Computed values

[vdW-DF2] HfSnO4 [Cmmm]: Hill shear modulus = 89.13 GPa, VRH-averaged elastic modulus E = 228.3 GPa, isotropic Poisson ratio (VRH) = 0.281, longitudinal wave speed c_L in a polycrystal = 6.227 km/s, S-wave velocity of the polycrystalline material = 3.436 km/s, Debye temperature (elastic) = 481.8 K
[PET-MAD-S 1.6 (machine-learned potential)] Fr2Ag4Cu2Te3S [Cm] (remark: doubtful: it relaxed to a cell whose proportions differ from the given one's by over 8%): Hill shear modulus = 4.10 GPa, VRH-averaged elastic modulus E = 11.15 GPa, maximum phonon frequency at Γ (simulation cell) = 358.0 1/cm, isotropic Poisson ratio (VRH) = 0.359, longitudinal wave speed c_L in a polycrystal = 1.856 km/s, S-wave velocity of the polycrystalline material = 0.869 km/s
[SevenNet-l3i5 (machine-learned potential)] monoclinic Ir-Ag-Au-Zn compound IrAgAuZn₆ [Cm]: Hill shear modulus = 16.37 GPa, VRH-averaged elastic modulus E = 46.90 GPa, maximum phonon frequency at Γ (simulation cell) = 174.7 1/cm, enthalpy of mixing ΔH_mix from the C2/m end members IrAu₂Zn₆ and IrAg₂Zn₆ = -4.970 meV atom⁻¹, isotropic Poisson ratio (VRH) = 0.433, longitudinal wave speed c_L in a polycrystal = 3.573 km/s
[MACE-MPA-0 (machine-learned potential)] tetragonal Ir-Ni-Sn compound IrNiSn₄ [P4/mmm]: Hill shear modulus = 27.51 GPa, VRH-averaged elastic modulus E = 74.79 GPa, elastic modulus C11 = 121.8 GPa, elastic modulus C12 = 79.08 GPa, elastic modulus C13 = 63.95 GPa, elastic modulus C33 = 140.8 GPa
[PET-OMat-S (machine-learned potential)] orthorhombic cobalt nickel palladium antimonide CoNi₅PdSb [I2₁2₁2₁]: Hill shear modulus = 57.34 GPa, VRH-averaged elastic modulus E = 154.7 GPa, maximum phonon frequency at Γ (simulation cell) = 256.8 1/cm, enthalpy of mixing ΔH_mix from the P4/mmm end members CoNi₆Sb and CoPd₆Sb = 21.09 meV atom⁻¹, isotropic Poisson ratio (VRH) = 0.349, longitudinal wave speed c_L in a polycrystal = 5.069 km/s
[PET-OMAD-S (machine-learned potential)] monoclinic Ag1 Al2 Cu3 Ga2 Te8 [C2]: Hill shear modulus = 19.93 GPa, VRH-averaged elastic modulus E = 52.98 GPa, maximum phonon frequency at Γ (simulation cell) = 310.6 1/cm, enthalpy of mixing ΔH_mix from the I4̄2m end members Cu₂GaAlTe₄ and Ag₂GaAlTe₄ = 3.509 meV atom⁻¹, isotropic Poisson ratio (VRH) = 0.329, longitudinal wave speed c_L in a polycrystal = 3.717 km/s
[MACE-MPA-0 (machine-learned potential)] tetragonal copper cobalt bromide Cu₂CoBr₄ [I4̄2m]: Hill shear modulus = 9.11 GPa, VRH-averaged elastic modulus E = 23.33 GPa, elastic modulus C11 = 27.60 GPa, elastic modulus C12 = 10.95 GPa, elastic modulus C13 = 14.94 GPa, elastic modulus C33 = 22.75 GPa
[PET-OMat-S (machine-learned potential)] orthorhombic Ta-Ti-W-Mo compound Ta₄TiWMo₁₀ [Cmmm]: Hill shear modulus = 77.92 GPa, VRH-averaged elastic modulus E = 210.0 GPa, maximum phonon frequency at Γ (simulation cell) = 273.4 1/cm, enthalpy of mixing ΔH_mix from the I4/mmm end members Ta₂TiMo₅ and Ta₂WMo₅ = -4.685 meV atom⁻¹, isotropic Poisson ratio (VRH) = 0.347, longitudinal wave speed c_L in a polycrystal = 5.230 km/s
[SevenNet-l3i5 (machine-learned potential)] monoclinic Ta-Ni-Cu compound TaNi₆Cu₅ [P2/m]: Hill shear modulus = 64.24 GPa, VRH-averaged elastic modulus E = 172.2 GPa, isotropic Poisson ratio (VRH) = 0.340, longitudinal wave speed c_L in a polycrystal = 5.126 km/s, S-wave velocity of the polycrystalline material = 2.522 km/s, Debye temperature (elastic) = 371.8 K
[SevenNet-l3i5 (machine-learned potential)] monoclinic Ga2 Ge2 O7 [C2/c]: Hill shear modulus = 48.17 GPa, VRH-averaged elastic modulus E = 122.9 GPa, maximum phonon frequency at Γ (simulation cell) = 866.4 1/cm, isotropic Poisson ratio (VRH) = 0.276, longitudinal wave speed c_L in a polycrystal = 5.715 km/s, S-wave velocity of the polycrystalline material = 3.179 km/s
[PET-MAD-S 1.6 (machine-learned potential)] tetragonal titanium niobium antimonide TiNbSb [I4mm]: Hill shear modulus = 73.36 GPa, VRH-averaged elastic modulus E = 186.8 GPa, elastic modulus C11 = 232.0 GPa, elastic modulus C12 = 115.7 GPa, elastic modulus C13 = 64.92 GPa, elastic modulus C33 = 279.9 GPa
[SevenNet-0 (machine-learned potential)] tetragonal As1 Rh2 Si1 Sr1 [I4mm]: Hill shear modulus = 28.38 GPa, VRH-averaged elastic modulus E = 77.52 GPa, elastic modulus C11 = 149.8 GPa, elastic modulus C12 = 80.26 GPa, elastic modulus C13 = 74.77 GPa, elastic modulus C33 = 116.0 GPa
[SevenNet-l3i5 (machine-learned potential)] Gd2TaNbO8 [P2]: Hill shear modulus = 60.57 GPa, VRH-averaged elastic modulus E = 158.4 GPa, maximum phonon frequency at Γ (simulation cell) = 770.8 1/cm, enthalpy of mixing ΔH_mix from the P2/c end members GdTaO₄ and GdNbO₄ = 0.329 meV atom⁻¹, isotropic Poisson ratio (VRH) = 0.308, longitudinal wave speed c_L in a polycrystal = 5.343 km/s
[PET-OMat-S (machine-learned potential)] orthorhombic silver indium hafnium sulfide AgInHfS₃ [Cmcm]: Hill shear modulus = 23.31 GPa, VRH-averaged elastic modulus E = 59.98 GPa, isotropic Poisson ratio (VRH) = 0.287, longitudinal wave speed c_L in a polycrystal = 3.675 km/s, S-wave velocity of the polycrystalline material = 2.010 km/s, Debye temperature (elastic) = 231.8 K
[PET-OMat-S (machine-learned potential)] Hf5RuZn4 [P4/mmm]: Hill shear modulus = 46.59 GPa, VRH-averaged elastic modulus E = 124.3 GPa, elastic modulus C11 = 165.7 GPa, elastic modulus C12 = 101.9 GPa, elastic modulus C13 = 109.6 GPa, elastic modulus C33 = 147.4 GPa
[MACE-MPA-0 (machine-learned potential)] inverse perovskite Ba₃PbO [Pm3̄m]: Hill shear modulus = 20.26 GPa, VRH-averaged elastic modulus E = 50.85 GPa, elastic modulus C11 = 61.15 GPa, elastic modulus C12 = 21.27 GPa, elastic modulus C44 = 20.48 GPa, isotropic Poisson ratio (VRH) = 0.255
[MACE-MPA-0 (machine-learned potential)] orthorhombic Li2 N12 Na1 Nb3 Sc6 [Fmm2]: Hill shear modulus = 111.6 GPa, VRH-averaged elastic modulus E = 273.4 GPa, maximum phonon frequency at Γ (simulation cell) = 743.8 1/cm, enthalpy of mixing ΔH_mix from the Fmm2 end members LiSc₂NbN₄ and NaSc₂NbN₄ = -2.147 meV atom⁻¹, isotropic Poisson ratio (VRH) = 0.225, longitudinal wave speed c_L in a polycrystal = 8.246 km/s
[PET-OMat-S (machine-learned potential)] LaAu4 [I4/mmm]: Hill shear modulus = 13.24 GPa, VRH-averaged elastic modulus E = 37.97 GPa, elastic modulus C11 = 128.1 GPa, elastic modulus C12 = 89.31 GPa, elastic modulus C13 = 74.43 GPa, elastic modulus C33 = 127.1 GPa
[PET-OMat-S (machine-learned potential)] cubic Y-Fe-Ga compound Y₂FeGa₆ [Fm3̄m]: Hill shear modulus = 30.14 GPa, VRH-averaged elastic modulus E = 80.18 GPa, elastic modulus C11 = 165.5 GPa, elastic modulus C12 = 35.24 GPa, elastic modulus C44 = 16.95 GPa, isotropic Poisson ratio (VRH) = 0.330
[PET-OMAD-S (machine-learned potential)] rhombohedral Cs-Rb-Hg-Bi compound Cs₂Rb₂HgBi₂ [R3̄m]: Hill shear modulus = 4.05 GPa, VRH-averaged elastic modulus E = 10.60 GPa, elastic modulus C11 = 15.09 GPa, elastic modulus C12 = 4.70 GPa, elastic modulus C13 = 5.02 GPa, elastic modulus C33 = 25.13 GPa
[PET-OMat-S (machine-learned potential)] CrCo5Ga4 [P4/mmm]: Hill shear modulus = 72.35 GPa, VRH-averaged elastic modulus E = 190.8 GPa, elastic modulus C11 = 229.7 GPa, elastic modulus C12 = 153.0 GPa, elastic modulus C13 = 147.1 GPa, elastic modulus C33 = 226.4 GPa
[PET-MAD-S 1.6 (machine-learned potential)] Ra2MgF6 [I4/mmm]: Hill shear modulus = 24.88 GPa, VRH-averaged elastic modulus E = 65.37 GPa, elastic modulus C11 = 111.6 GPa, elastic modulus C12 = 29.32 GPa, elastic modulus C13 = 44.95 GPa, elastic modulus C33 = 70.85 GPa
[SevenNet-0 (machine-learned potential)] rhombohedral yttrium indium phosphide Y₂InP [R3̄m]: Hill shear modulus = 25.84 GPa, VRH-averaged elastic modulus E = 68.48 GPa, elastic modulus C11 = 87.03 GPa, elastic modulus C12 = 43.43 GPa, elastic modulus C13 = 56.36 GPa, elastic modulus C33 = 111.7 GPa
[optPBE-vdW] BaPdS2 [Cmcm]: Hill shear modulus = 18.20 GPa, VRH-averaged elastic modulus E = 47.91 GPa, isotropic Poisson ratio (VRH) = 0.316, longitudinal wave speed c_L in a polycrystal = 3.721 km/s, S-wave velocity of the polycrystalline material = 1.929 km/s, Debye temperature (elastic) = 216.6 K
[MACE-MPA-0 (machine-learned potential)] tetragonal Ti-Cu-Sn compound TiCuSn₄ [P4/mcc]: Hill shear modulus = 14.03 GPa, VRH-averaged elastic modulus E = 39.46 GPa, elastic modulus C11 = 112.2 GPa, elastic modulus C12 = 50.14 GPa, elastic modulus C13 = 52.41 GPa, elastic modulus C33 = 95.21 GPa
[PET-OMat-S (machine-learned potential)] Ca8RhAg2 [C2/m]: Hill shear modulus = 9.59 GPa, VRH-averaged elastic modulus E = 25.58 GPa, isotropic Poisson ratio (VRH) = 0.334, longitudinal wave speed c_L in a polycrystal = 3.520 km/s, S-wave velocity of the polycrystalline material = 1.758 km/s, Debye temperature (elastic) = 186.7 K
[PET-OMat-S+D3(BJ) (machine-learned potential)] triclinic Bi4 S2 Sb2 Te7 [P1]: Hill shear modulus = 17.18 GPa, VRH-averaged elastic modulus E = 44.62 GPa, isotropic Poisson ratio (VRH) = 0.298
[SevenNet-0 (machine-learned potential)] monoclinic C1 Ge3 Si6 Sn2 [C2]: Hill shear modulus = 24.70 GPa, VRH-averaged elastic modulus E = 66.63 GPa, maximum phonon frequency at Γ (simulation cell) = 570.7 1/cm, enthalpy of mixing ΔH_mix from the C2 end members Si₆CGe₅ and Si₆CSn₅ = 3.298 meV atom⁻¹, isotropic Poisson ratio (VRH) = 0.349, longitudinal wave speed c_L in a polycrystal = 5.029 km/s
[SevenNet-l3i5 (machine-learned potential)] monoclinic gold oxide Au₃O₄ [P2₁/c]: Hill shear modulus = 28.26 GPa, VRH-averaged elastic modulus E = 73.92 GPa, isotropic Poisson ratio (VRH) = 0.308, longitudinal wave speed c_L in a polycrystal = 3.106 km/s, S-wave velocity of the polycrystalline material = 1.636 km/s, Debye temperature (elastic) = 222.3 K
[PBEsol] rhombohedral beryllium zinc telluride Be₃Zn₄Te₇ [R3m]: Hill shear modulus = 28.93 GPa, VRH-averaged elastic modulus E = 73.66 GPa, elastic modulus C11 = 96.03 GPa, elastic modulus C12 = 33.93 GPa
[PET-OMat-S (machine-learned potential)] orthorhombic Lu2 S2 Te1 [Immm]: Hill shear modulus = 26.23 GPa, VRH-averaged elastic modulus E = 66.85 GPa, isotropic Poisson ratio (VRH) = 0.274, longitudinal wave speed c_L in a polycrystal = 3.652 km/s, S-wave velocity of the polycrystalline material = 2.036 km/s, Debye temperature (elastic) = 221.2 K
[MACE-MPA-0 (machine-learned potential)] monoclinic Al3 B1 Ga1 In1 P6 [Cm]: Hill shear modulus = 39.78 GPa, VRH-averaged elastic modulus E = 103.7 GPa, maximum phonon frequency at Γ (simulation cell) = 481.7 1/cm, enthalpy of mixing ΔH_mix from the Cm end members InGa₄BP₆ and InAl₄BP₆ = 3.233 meV atom⁻¹, isotropic Poisson ratio (VRH) = 0.303, calculated Vickers hardness (empirical relation) = 6.007 GPa